DFT results

| Formula | Symmetry | System | Method | Remark | Defect concentration for a 10% reduction in lattice thermal conductivity at 300 K [cm⁻³] | Defect concentration for a 50% reduction in lattice thermal conductivity at 300 K [cm⁻³] |
|---|---|---|---|---|---|---|
| zinc-blende AlP | F-43m | W on Al's site, charge +1, 2 unpaired electrons, no free-carrier scattering | PBEsol (partly with r²SCAN force constants) + T-matrix and Boltzmann transport | the same calculation in r2SCAN missed its lab check on dopants that give free carriers; the defect's scattering is probably a little low; leaves out scattering by the defect's spin or reorientation | 1.4e+18 | 4.4e+19 |
| 3C-silicon carbide | - | substitutional hydrogen on the carbon site (H(C)), uncharged, unpaired electrons: 1, H shifted off its ideal site | r²SCAN + T-matrix and Boltzmann transport | this method missed its lab check; leaves out scattering by the defect's spin or reorientation; may not be converged in the phonon mesh | 2.3e+18 | 4.3e+19 |